Computed values

Q: What does DFT-r2SCAN give for K2CdSnS4 [I-42m] (at 3 GPa)?
A: The lowest optical phonon at the zone centre (negative if imaginary) is 71.03 cm⁻¹, the mean electronic relative permittivity is 4.822, the long-wavelength refractive index (mean over directions) is 2.196 and the birefringence (extraordinary less ordinary index) is 0.273.

Q: What does DFT-r2SCAN give for MgCd3Te2SSe [Pm]?
A: The mean distance from S to its 4 nearest neighbours is 2.545 Å and the mean distance from Te to its 4 nearest neighbours is 2.815 Å.

Task: estimate the DFT-HSE06 result for cubic Sr2TiAlO6 [Fm-3m, #225] (remark: without LO-TO splitting).
Answer: highest zone-center phonon frequency 797 cm⁻¹

Q: What does PET-OMat-S (machine-learned potential) give for SnSi7 [Pmm2] (at 0.5 GPa)?
A: The volume is 21.9 Å³ per atom.

Task: estimate the DFT-HSE06 result for rhombohedral Pb2MgSnTe4 [R3m, #160] (+2% biaxial strain in the (11-20) plane, other dimensions held).
Answer: lowest optical phonon at the zone centre (negative if imaginary) 29.41 cm⁻¹

Q: What does rSCAN give for orthorhombic W2RuCu [Cmmm, #65]?
A: The density of states within about 0.2 eV of the Fermi level is 0.563 states/eV per atom.

Task: estimate the Tersoff (force field) result for wurtzite BeO (-1.5% uniaxial strain along [0001]).
Answer: energy relative to the unstrained cell 2.569 meV/atom and uniaxial stress, positive in tension -7.432 GPa

Task: estimate the DFT-HSE06 result for monoclinic CsHS [P2_1/m, #11] (-1% biaxial strain in the (010) plane).
Answer: calculated smallest direct gap 4.283 eV

Task: estimate the DFT-PBEsol result for Ca2OBrI [C2/m] (remark: without LO-TO splitting).
Answer: highest zone-center phonon frequency 509 cm⁻¹

Task: estimate the DFT-HSE06 result for monoclinic CsScSe2 [C2/c, #15].
Answer: calculated band gap 2.97 eV

Task: estimate the DFT-HSE06 result for tetragonal Ti2ZnGa [P4/mmm, #123] (remark: without LO-TO splitting).
Answer: highest zone-center phonon frequency 324 cm⁻¹

Q: What does optB88-vdW give for orthorhombic Ta2PdSi2 [Immm, #71]?
A: The density of states within about 0.4 eV of the Fermi level is 0.314 states/eV per atom.